the reaction CH3CH2OH* → CH3CHOH* + H* on Mo(110)
functional: harmonic transition-state theory on RPBE//rev-vdW-DF2
200 °C forward rate constant, log10(k/s⁻¹): 5.8
300 °C forward rate constant, log10(k/s⁻¹): 7.0
400 °C forward rate constant, log10(k/s⁻¹): 7.8
log10 of the site-normalized backward rate constant in s⁻¹ at unit coverages, 300 °C: 4.3
log10 of the reactive sticking probability at 300 °C: -8.9

decomposition of adsorbed CCHCCHCO to adsorbed CHCCHC and adsorbed CO on the Ru(0001) surface
functional: harmonic transition-state theory on r2SCAN+rVV10//rev-vdW-DF2
remark: the same calculation in rev-vdW-DF2 missed its lab check on barriers
200 °C forward rate constant, log10(k/s⁻¹): 3.4
300 °C forward rate constant, log10(k/s⁻¹): 5.3
400 °C forward rate constant, log10(k/s⁻¹): 6.6
log10 of the site-normalized backward rate constant in s⁻¹ at unit coverages, 300 °C: -0.5